Relaxed structures from a DFT study of Cu(hfac)2 adsorbed on Al/Cu-terminated θ-CuAl2(101)

They can include metastable forms and reference structures, such as a clean host or a free molecule. Learned potentials proposed many of the starting structures, and made any amorphous part.

A slab (Al64C10Cu33F12H2O4), relaxed in rev-vdW-DF2 with the first 40 atoms held:
125
Lattice="14.366 0 0 -5.9777 13.0633 0 0 0 25" pbc="T T F"
Al 4.841 0.175 6
Al 9.481 1.808 6
Al -0.245 3.441 6
Al 4.395 5.074 6
Al 9.035 6.707 6
Al -0.691 8.339 6
Al 3.949 9.972 6
Al 8.589 11.605 6
Cu 0.677 1.055 6.348
Cu 5.317 2.688 6.348
Cu 9.958 4.321 6.348
Cu 0.232 5.954 6.348
Cu 4.872 7.587 6.348
Cu 9.512 9.22 6.348
Cu -0.214 10.852 6.348
Cu 4.426 12.485 6.348
Al 12.49 0.901 6.696
Al 2.764 2.534 6.696
Al 7.404 4.167 6.696
Al -2.322 5.8 6.696
Al 2.318 7.433 6.696
Al 6.958 9.066 6.696
Al -2.768 10.699 6.696
Al 1.872 12.332 6.696
Al 7.045 1.556 7.896
Al 11.685 3.189 7.896
Al 1.959 4.822 7.896
Al 6.599 6.455 7.896
Al -3.127 8.088 7.896
Al 1.513 9.721 7.896
Al 6.153 11.353 7.896
Al -3.573 12.986 7.896
Cu 4.492 1.402 8.244
Cu 9.132 3.035 8.244
Cu -0.594 4.668 8.244
Cu 4.046 6.301 8.244
Cu 8.686 7.934 8.244
Cu -1.04 9.567 8.244
Cu 3.6 11.2 8.244
Cu 8.24 12.833 8.244
Al 10.037 0.647 8.586
Al 0.31 2.276 8.59
Al 4.942 3.915 8.582
Al 9.584 5.543 8.583
Al -0.195 7.192 8.617
Al 4.497 8.816 8.581
Al 9.192 10.435 8.633
Al -0.581 12.075 8.59
Al 2.288 7.382 9.717
Al 6.934 9.006 9.749
Al 12.478 0.85 9.755
Al 2.745 2.494 9.762
Al 7.376 4.112 9.758
Al -2.351 5.729 9.77
Al -2.741 10.675 9.805
Al 1.851 12.3 9.757
Cu 8.287 1.738 10.131
Cu -1.447 3.357 10.145
Cu 3.182 4.998 10.143
Cu 7.389 11.521 10.132
Cu 3.67 0.118 10.168
Cu 7.821 6.618 10.152
Cu 2.767 9.932 10.192
Cu -1.933 8.303 10.286
Al 0.239 9.709 10.406
Al 5.746 1.576 10.513
Al 10.39 3.107 10.486
Al 0.616 4.819 10.531
Al 5.281 6.409 10.506
Al 9.9 8.028 10.481
Al 4.846 11.345 10.504
Al -4.917 13.041 10.462
Al 9.496 5.392 11.599
Al 4.474 8.729 11.607
Al 9.048 10.4 11.646
Al -0.52 12.072 11.619
Al 9.969 0.582 11.688
Al 0.231 2.25 11.691
Al 4.868 3.856 11.679
Al -0.186 7.145 11.682
Cu 7.477 0.398 12.022
Cu 12.087 1.933 12.038
Cu 2.337 3.634 12.029
Cu 6.976 5.246 12.038
Cu -2.735 6.722 12.024
Cu 1.965 8.473 11.965
Cu 6.546 10.139 12.014
Cu -3.3 11.879 11.963
Al 6.57 12.636 12.344
Al 2.783 1.272 12.357
Al 7.441 2.876 12.37
Al 12.022 4.375 12.388
Al 2.35 6.113 12.351
Al 6.967 7.753 12.358
Al -2.904 9.427 12.434
Al 2.246 11.156 12.458
Cu 0.092 9.869 12.803
O -3.421 8.12 13.642
O -1.971 10.365 13.751
O 3.03 10.952 14.068
O 0.425 9.334 14.682
C -3.357 8.168 14.965
F 9.221 6.622 15.127
C -2.152 10.273 15.059
F 5.647 10.121 15.209
C 3.277 10.349 15.182
F -0.577 12.038 15.31
F 11.237 5.865 15.487
F 0.053 6.822 15.506
C 1.268 8.871 15.493
F 4.823 12.1 15.636
C 10.431 6.952 15.651
C -2.804 9.215 15.684
C 2.555 9.359 15.822
C 4.614 10.778 15.807
C -1.689 11.481 15.842
F -2.651 12.453 15.837
C 0.746 7.663 16.306
H 3.026 8.916 16.697
H -2.862 9.199 16.77
F 1.732 6.953 16.897
F 10.274 7.143 16.977
F 4.679 10.512 17.128
F -1.434 11.177 17.133
F -0.098 8.086 17.283

A slab (Al64C10Cu33F12H2O4, net moment 0.5 μB), relaxed in rev-vdW-DF2 with the first 40 atoms held:
125
Lattice="14.366 0 0 -5.9777 13.0633 0 0 0 25" pbc="T T F"
Al 4.841 0.175 6
Al 9.481 1.808 6
Al -0.245 3.441 6
Al 4.395 5.074 6
Al 9.035 6.707 6
Al -0.691 8.339 6
Al 3.949 9.972 6
Al 8.589 11.605 6
Cu 0.677 1.055 6.348
Cu 5.317 2.688 6.348
Cu 9.958 4.321 6.348
Cu 0.232 5.954 6.348
Cu 4.872 7.587 6.348
Cu 9.512 9.22 6.348
Cu -0.214 10.852 6.348
Cu 4.426 12.485 6.348
Al 12.49 0.901 6.696
Al 2.764 2.534 6.696
Al 7.404 4.167 6.696
Al -2.322 5.8 6.696
Al 2.318 7.433 6.696
Al 6.958 9.066 6.696
Al -2.768 10.699 6.696
Al 1.872 12.332 6.696
Al 7.045 1.556 7.896
Al 11.685 3.189 7.896
Al 1.959 4.822 7.896
Al 6.599 6.455 7.896
Al -3.127 8.088 7.896
Al 1.513 9.721 7.896
Al 6.153 11.353 7.896
Al -3.573 12.986 7.896
Cu 4.492 1.402 8.244
Cu 9.132 3.035 8.244
Cu -0.594 4.668 8.244
Cu 4.046 6.301 8.244
Cu 8.686 7.934 8.244
Cu -1.04 9.567 8.244
Cu 3.6 11.2 8.244
Cu 8.24 12.833 8.244
Al 10.036 0.647 8.586
Al 0.311 2.276 8.59
Al 4.941 3.915 8.582
Al 9.585 5.543 8.584
Al -0.197 7.192 8.617
Al 4.496 8.816 8.582
Al 9.194 10.435 8.634
Al -0.581 12.075 8.591
Al 2.287 7.383 9.716
Al 6.935 9.006 9.75
Al 12.477 0.851 9.754
Al 2.744 2.495 9.761
Al 7.376 4.113 9.758
Al -2.352 5.729 9.775
Al -2.74 10.674 9.808
Al 1.852 12.301 9.757
Cu 8.288 1.739 10.13
Cu -1.447 3.357 10.145
Cu 3.182 4.999 10.143
Cu 7.39 11.521 10.132
Cu 3.671 0.118 10.169
Cu 7.82 6.619 10.152
Cu 2.767 9.932 10.191
Cu -1.934 8.302 10.285
Al 0.237 9.71 10.409
Al 5.747 1.579 10.512
Al 10.391 3.108 10.485
Al 0.616 4.817 10.531
Al 5.28 6.41 10.507
Al 9.9 8.028 10.48
Al 4.846 11.345 10.504
Al -4.917 13.041 10.463
Al 9.494 5.391 11.6
Al 4.472 8.73 11.609
Al 9.049 10.399 11.645
Al -0.516 12.076 11.615
Al 9.971 0.583 11.686
Al 0.231 2.25 11.691
Al 4.868 3.857 11.679
Al -0.188 7.143 11.678
Cu 7.48 0.401 12.021
Cu 12.088 1.934 12.037
Cu 2.337 3.635 12.029
Cu 6.975 5.247 12.038
Cu -2.74 6.722 12.029
Cu 1.959 8.475 11.964
Cu 6.546 10.139 12.014
Cu -3.3 11.88 11.964
Al 6.574 12.638 12.342
Al 2.785 1.275 12.356
Al 7.443 2.879 12.37
Al 12.021 4.375 12.389
Al 2.349 6.115 12.35
Al 6.966 7.754 12.36
Al -2.897 9.428 12.435
Al 2.252 11.158 12.451
Cu 0.095 9.885 12.81
O -3.403 8.117 13.635
O -1.955 10.365 13.738
O 3.047 10.95 14.055
O 0.449 9.322 14.677
C -3.34 8.167 14.962
F 9.24 6.619 15.127
C -2.143 10.278 15.053
F 5.658 10.18 15.219
C 3.286 10.373 15.184
F -0.546 12.02 15.323
F 11.256 5.862 15.482
F 0.078 6.832 15.547
C 1.287 8.885 15.505
C 10.451 6.952 15.648
F 4.804 12.15 15.631
C -2.793 9.22 15.677
C 2.565 9.392 15.838
C 4.615 10.826 15.81
C -1.688 11.492 15.827
F -2.629 12.484 15.771
C 0.77 7.685 16.334
H 3.031 8.971 16.727
H -2.855 9.209 16.763
F 1.761 6.987 16.931
F 10.297 7.141 16.974
F 4.681 10.569 17.133
F -1.481 11.21 17.132
F -0.072 8.119 17.308

A slab (Al64C10Cu33F12H2O4), relaxed in rev-vdW-DF2 with the first 40 atoms held:
125
Lattice="14.366 0 0 -5.9777 13.0633 0 0 0 25" pbc="T T F"
Al 4.841 0.175 6
Al 9.481 1.808 6
Al -0.245 3.441 6
Al 4.395 5.074 6
Al 9.035 6.707 6
Al -0.691 8.339 6
Al 3.949 9.972 6
Al 8.589 11.605 6
Cu 0.677 1.055 6.348
Cu 5.317 2.688 6.348
Cu 9.958 4.321 6.348
Cu 0.232 5.954 6.348
Cu 4.872 7.587 6.348
Cu 9.512 9.22 6.348
Cu -0.214 10.852 6.348
Cu 4.426 12.485 6.348
Al 12.49 0.901 6.696
Al 2.764 2.534 6.696
Al 7.404 4.167 6.696
Al -2.322 5.8 6.696
Al 2.318 7.433 6.696
Al 6.958 9.066 6.696
Al -2.768 10.699 6.696
Al 1.872 12.332 6.696
Al 7.045 1.556 7.896
Al 11.685 3.189 7.896
Al 1.959 4.822 7.896
Al 6.599 6.455 7.896
Al -3.127 8.088 7.896
Al 1.513 9.721 7.896
Al 6.153 11.353 7.896
Al -3.573 12.986 7.896
Cu 4.492 1.402 8.244
Cu 9.132 3.035 8.244
Cu -0.594 4.668 8.244
Cu 4.046 6.301 8.244
Cu 8.686 7.934 8.244
Cu -1.04 9.567 8.244
Cu 3.6 11.2 8.244
Cu 8.24 12.833 8.244
Al 10.027 0.649 8.582
Al 0.304 2.277 8.583
Al 4.891 3.927 8.617
Al 9.582 5.55 8.581
Al -0.088 7.169 8.633
Al 4.505 8.809 8.59
Al 9.145 10.444 8.587
Al -0.581 12.073 8.591
Al 7.374 4.117 9.718
Al -2.346 5.74 9.749
Al 12.462 0.846 9.758
Al 2.734 2.462 9.769
Al 2.345 7.408 9.805
Al 6.937 9.034 9.757
Al -2.78 10.648 9.754
Al 1.854 12.291 9.762
Cu 3.639 0.091 10.145
Cu 8.268 1.732 10.143
Cu -1.89 8.255 10.132
Cu 7.396 11.536 10.131
Cu -1.459 3.353 10.152
Cu 7.853 6.666 10.191
Cu 2.778 9.915 10.168
Cu 3.152 5.037 10.286
Al 5.323 6.444 10.41
Al 5.703 1.552 10.531
Al 10.367 3.143 10.506
Al 0.62 4.763 10.48
Al 9.932 8.079 10.504
Al 0.17 9.773 10.462
Al 4.854 11.373 10.513
Al -4.867 12.905 10.486
Al 0.216 2.127 11.598
Al 9.56 5.464 11.608
Al -0.231 7.134 11.647
Al 4.566 8.807 11.619
Al 9.955 0.59 11.678
Al 4.9 3.879 11.682
Al 9.078 10.38 11.686
Al -0.661 12.046 11.691
Cu 7.424 0.367 12.029
Cu 12.062 1.98 12.038
Cu 2.351 3.457 12.022
Cu 7.05 5.208 11.966
Cu -2.734 6.873 12.014
Cu 1.789 8.609 11.963
Cu 6.586 10.196 12.022
Cu -3.171 11.732 12.037
Al -2.708 9.371 12.342
Al 2.742 1.11 12.387
Al 7.435 2.847 12.351
Al 12.053 4.488 12.358
Al 2.181 6.158 12.437
Al 1.89 11.067 12.358
Al 6.55 12.674 12.37
Al 7.341 7.892 12.457
Cu 5.187 6.613 12.811
O 1.654 4.851 13.643
O 3.135 7.076 13.752
O 8.136 7.693 14.062
O 5.538 6.072 14.688
C 1.73 4.892 14.966
F -0.06 3.346 15.124
C 2.957 6.983 15.061
F 10.758 6.884 15.211
C 8.386 7.097 15.179
F 4.516 8.765 15.294
F 1.954 2.588 15.489
F 5.175 3.559 15.51
C 6.386 5.612 15.496
F 9.921 8.86 15.626
C 1.148 3.676 15.651
C 2.298 5.93 15.686
C 7.67 6.105 15.823
C 9.72 7.538 15.803
C 3.425 8.187 15.847
F 2.451 9.147 15.881
C 5.87 4.4 16.309
H 8.144 5.667 16.699
H 2.245 5.91 16.772
F 6.862 3.692 16.893
F 0.988 3.868 16.976
F 9.785 7.279 17.126
F 3.718 7.869 17.127
F 5.031 4.818 17.291

A slab (Al64C10Cu33F12H2O4, net moment 0.1 μB), relaxed in rev-vdW-DF2 with the first 40 atoms held:
125
Lattice="14.366 0 0 -5.9777 13.0633 0 0 0 25" pbc="T T F"
Al 4.841 0.175 6
Al 9.481 1.808 6
Al -0.245 3.441 6
Al 4.395 5.074 6
Al 9.035 6.707 6
Al -0.691 8.339 6
Al 3.949 9.972 6
Al 8.589 11.605 6
Cu 0.677 1.055 6.348
Cu 5.317 2.688 6.348
Cu 9.958 4.321 6.348
Cu 0.232 5.954 6.348
Cu 4.872 7.587 6.348
Cu 9.512 9.22 6.348
Cu -0.214 10.852 6.348
Cu 4.426 12.485 6.348
Al 12.49 0.901 6.696
Al 2.764 2.534 6.696
Al 7.404 4.167 6.696
Al -2.322 5.8 6.696
Al 2.318 7.433 6.696
Al 6.958 9.066 6.696
Al -2.768 10.699 6.696
Al 1.872 12.332 6.696
Al 7.045 1.556 7.896
Al 11.685 3.189 7.896
Al 1.959 4.822 7.896
Al 6.599 6.455 7.896
Al -3.127 8.088 7.896
Al 1.513 9.721 7.896
Al 6.153 11.353 7.896
Al -3.573 12.986 7.896
Cu 4.492 1.402 8.244
Cu 9.132 3.035 8.244
Cu -0.594 4.668 8.244
Cu 4.046 6.301 8.244
Cu 8.686 7.934 8.244
Cu -1.04 9.567 8.244
Cu 3.6 11.2 8.244
Cu 8.24 12.833 8.244
Al 10.017 0.65 8.594
Al 0.275 2.291 8.596
Al 4.921 3.895 8.61
Al 9.59 5.545 8.592
Al -0.116 7.191 8.589
Al 4.476 8.831 8.613
Al 9.172 10.43 8.575
Al -0.582 12.073 8.6
Al 12.458 0.826 9.729
Al 7.359 4.154 9.726
Al -2.325 5.774 9.707
Al 1.849 12.281 9.733
Al 2.727 2.465 9.76
Al 2.309 7.379 9.781
Al 6.943 9.026 9.764
Al -2.774 10.647 9.774
Cu 3.652 0.083 10.142
Cu 7.816 6.644 10.141
Cu -1.891 8.261 10.142
Cu 7.422 11.504 10.094
Cu 8.227 1.791 10.165
Cu 3.174 4.977 10.165
Cu -1.468 3.338 10.262
Cu 2.749 9.949 10.279
Al -4.8 12.925 10.424
Al 5.702 1.565 10.528
Al 10.379 3.195 10.47
Al 0.623 4.772 10.529
Al 5.267 6.395 10.541
Al 9.925 8.069 10.497
Al 0.209 9.687 10.514
Al 4.902 11.334 10.479
Al 9.876 0.654 11.533
Al 0.312 2.188 11.636
Al 9.509 5.516 11.649
Al 4.49 8.752 11.636
Al 4.933 3.839 11.732
Al -0.239 7.071 11.658
Al 9.133 10.361 11.669
Al -0.611 11.982 11.687
Cu 7.386 0.328 11.945
Cu 6.991 5.249 12.029
Cu -2.764 6.918 12.017
Cu 1.907 8.427 12.036
Cu 12.103 1.697 12.053
Cu 2.373 3.57 12.052
Cu 6.617 10.186 12.054
Cu -3.151 11.785 12.061
Al 12.092 4.585 12.304
Al 7.618 12.74 12.335
Al 2.959 1.227 12.367
Al 7.878 3.005 12.393
Al 2.295 6.052 12.376
Al 6.992 7.762 12.356
Al -2.674 9.403 12.37
Al 2.385 11.224 12.581
Cu 5.333 12.267 12.79
O 11.836 3.424 13.647
O 1.396 10.047 13.607
O 9.006 2.717 13.752
O 3.725 11.388 13.89
C 1.494 9.87 14.924
C 9.29 2.598 15.021
C 11.687 3.285 14.959
F 0.212 7.867 14.997
C 3.621 11.031 15.172
F -0.847 9.757 15.257
F -0.433 2.649 15.378
F -0.905 4.779 15.427
C 0.331 9.121 15.522
F 7.921 0.742 15.588
F 6.995 2.719 15.6
C 10.533 2.867 15.6
C -1.403 3.545 15.727
C 2.552 10.323 15.7
F 5.926 10.792 15.678
C 8.155 2.061 15.87
F 5.055 12.784 15.87
C 4.786 11.456 16.027
H 10.603 2.729 16.677
H 2.542 10.119 16.768
F 0.437 8.992 16.86
F -1.563 3.476 17.062
F 8.389 2.153 17.193
F 4.57 11.232 17.338
